{"formula": "a-MoO3 with 4.1 OH/nm² (Mo native oxide model)", "case": "reaction C3H9OSi* + H2 → C3H10OSi + H* at a full inhibitor layer of (dimethylamino)trimethylsilane (bound by SiMe3(NMe2) + H* → SiC3H9* + C2H7N; 2.7 per nm²), 1.46 nm² surface unit cell, gas-phase pressure of 10 Pa", "xc": "transition-state theory on optB88-vdW//r2SCAN+rVV10", "remark": "r2SCAN+rVV10 missed its lab check on layers' densities and losses; one patch of a glass that a learned potential made", "kB T² d ln k_des/dT for the gaseous product at 250 °C [eV]": 0.70, "log10 k in s⁻¹ for the product desorption step at 250 °C": 10.8}
{"formula": "amorphous SiO2 with 4.1 OH per nm², carrying the product of O-H* + Ru(dmpd)2 → O-Ru(dmpd)* + Hdmpd", "case": "reaction Ru(dmpd)* + H2 → RuH* + Hdmpd, 1.45 nm² surface unit cell, gas-phase pressure of 10 Pa", "xc": "transition-state theory on HSE06-D3(BJ)//r2SCAN+rVV10", "remark": "not checked against measurements; one patch of a glass that a learned potential made; the precursor's own reaction is doubtful; the slab has a lower form", "kB T² d ln k_des/dT for the gaseous product at 250 °C [eV]": 2.52, "log10 k in s⁻¹ for the product desorption step at 250 °C": -3.6}
{"formula": "amorphous Al2O3 with 7.2 OH per 100 Å² of surface", "case": "reaction O-H* + Hf(MeCp)2Me2 → O-Hf(MeCp)2Me* + CH4 (Hf(MeCp)2Me2 = dimethylbis(methylcyclopentadienyl)hafnium), 2.22 nm² surface unit cell, gas-phase pressure of 10 Pa", "xc": "transition-state theory on r2SCAN+rVV10", "remark": "not checked against measurements; one patch of a glass that a learned potential made; the slab has a lower form", "kB T² d ln k_des/dT for the gaseous product at 250 °C [eV]": 0.14, "log₁₀ of the Arrhenius prefactor for desorption of the gaseous reaction product, in s⁻¹, at 250 °C": 13.6, "log10 k in s⁻¹ for the product desorption step at 250 °C": 12.2}
{"formula": "amorphous TiO2 with 4.1 OH per 100 Å² of surface", "case": "reaction O-H* + Ru(EtCp)(dmpd) → O-Ru(EtCp)* + Hdmpd (Ru(EtCp)(dmpd) = (2,4-dimethylpentadienyl)(ethylcyclopentadienyl)ruthenium), 1.46 nm² surface unit cell, gas-phase pressure of 10 Pa", "xc": "transition-state theory on r2SCAN+rVV10", "remark": "not checked against measurements; one patch of a glass that a learned potential made", "kB T² d ln k_des/dT for the gaseous product at 250 °C [eV]": 1.80, "log₁₀ of the Arrhenius prefactor for desorption of the gaseous reaction product, in s⁻¹, at 250 °C": 20.3, "log10 k in s⁻¹ for the product desorption step at 250 °C": 2.9}
{"formula": "amorphous Ta2O5 with 4.7 OH per nm²", "case": "reaction [C2H5O]* + MoO2Cl2 → Cl* + [C2H5O]MoO2Cl at a full inhibitor layer of ethanol (bound by EtOH + OH* → C2H5O* + H2O; 4.7 per nm²), less one molecule per cell,, 1.27 nm² cell, gas at 10 Pa", "xc": "transition-state theory on ωB97M-V//r2SCAN+rVV10", "remark": "not checked against measurements; in the adsorbed product the ligand only bridges to the surface; one patch of a glass that a learned potential made; the slab has a lower form; with estimated vibrations", "kB T² d ln k_des/dT for the gaseous product at 400 °C [eV]": 1.06, "log10 k in s⁻¹ for the product desorption step at 400 °C": 12.1}
{"formula": "amorphous HfO2 with 6.7 OH per nm²", "case": "reaction O-H* + SiPh(OMe)3 → O-SiPh(OMe)2* + MeOH (SiPh(OMe)3 = trimethoxy(phenyl)silane), 1.19 nm² cell, gas at 10 Pa", "xc": "transition-state theory on r2SCAN+rVV10", "remark": "not checked against measurements; one patch of a glass that a learned potential made", "kB T² d ln k_des/dT for the gaseous product at 250 °C [eV]": 0.56, "log₁₀ of the Arrhenius prefactor for desorption of the gaseous reaction product, in s⁻¹, at 250 °C": 16.5, "log10 k in s⁻¹ for the product desorption step at 250 °C": 11.1}
{"formula": "amorphous Si3N4 surface with 4.3 NH2 nm⁻² and 4.3 NH nm⁻²", "case": "reaction Ru(tmm)(CO)3 → Ru(tmm)(CO)2* + CO (Ru(tmm)(CO)3 = tricarbonyl(trimethylenemethane)ruthenium) at a full inhibitor layer of HCOOH (bound by HCOOH + NH2* → CHO2* + NH3; 4.3 per nm²), 1.16 nm² surface unit cell, gas-phase pressure of 10 Pa", "xc": "transition-state theory on optB88-vdW//r2SCAN+rVV10", "remark": "not checked against measurements; its edge-sharing tetrahedra may be unusually reactive; one patch of a glass that a learned potential made; the slab has a lower form; with estimated vibrations", "kB T² d ln k_des/dT for the gaseous product at 250 °C [eV]": 0.29, "log10 k in s⁻¹ for the product desorption step at 250 °C": 11.4}
{"formula": "monoclinic ZrO2(-111), hydroxylated (4.5 bridging OH per nm²)", "case": "reaction O-H* + MoCl5 → O-MoCl4* + HCl, 1.33 nm² surface unit cell, gas-phase pressure of 10 Pa", "xc": "transition-state theory on HSE06-D3(BJ)//r2SCAN+rVV10", "remark": "not checked against measurements; with estimated vibrations", "kB T² d ln k_des/dT for the gaseous product at 250 °C [eV]": 0.52, "log10 k in s⁻¹ for the product desorption step at 250 °C": 10.7}
{"formula": "Mo (110), bare", "case": "reaction C3H10NSi* + H2 → C3H11NSi + H* at a full inhibitor layer of hexamethyldisilazane (bound by SiMe3(NHSiMe3) → SiC3H10N* + SiC3H9*; 1.3 per nm²), 1.54 nm² surface unit cell, gas-phase pressure of 10 Pa", "xc": "transition-state theory on rev-vdW-DF2//r2SCAN+rVV10", "remark": "r2SCAN+rVV10 missed its lab check on layers' densities and losses", "kB T² d ln k_des/dT for the gaseous product at 250 °C [eV]": 1.07, "log10 k in s⁻¹ for the product desorption step at 250 °C": 7.7}